Simulation summary

La2NiO4 (space group I4/mmm) by DFT (r2SCAN) -> mass per unit volume 7.09 g/cm^3, formation energy with respect to competing phases -1 meV atom⁻¹, energy of cohesion 6.38 eV atom⁻¹; vs lab value: La2NiO4 (Fmmm): density 7.02 g/cm³ (powder, 298 K, from literature cell parameters, X-ray density)
RbCuCl4 (space group C2/c) by DFT (r2SCAN) -> mass per unit volume 2.96 g/cm^3, formation energy with respect to competing phases 12 meV atom⁻¹, energy of cohesion 2.79 eV atom⁻¹
Cd13Sb10 (space group No. 1) by r2SCAN+rVV10 -> mass per unit volume 6.86 g/cm^3, formation energy with respect to competing phases 24 meV atom⁻¹, energy of cohesion 2.01 eV atom⁻¹
vacancy-ordered double perovskite Cs2PdCl6 (space group Fm-3m) by DFT (PBE) -> mass per unit volume 3.29 g/cm^3, formation energy with respect to competing phases -104 meV atom⁻¹, energy of cohesion 2.78 eV atom⁻¹
MoSi2O5(AsO4) (space group No. 68) by r2SCAN+U -> mass per unit volume 3.66 g/cm^3
CsCrBr3 (space group P63/mmc) by DFT (PBE) -> mass per unit volume 4.19 g/cm^3, formation energy with respect to competing phases 73 meV atom⁻¹, energy of cohesion 2.93 eV atom⁻¹
HfPtSn (space group No. 216) by DFT (r2SCAN) -> mass per unit volume 12.80 g/cm^3, formation energy with respect to competing phases -231 meV atom⁻¹, energy of cohesion 6.19 eV atom⁻¹
AlSbO4 (aluminum antimonate) (space group No. 113) by DFT (r2SCAN) -> mass per unit volume 5.76 g/cm^3, formation energy with respect to competing phases -106 meV atom⁻¹, energy of cohesion 5.23 eV atom⁻¹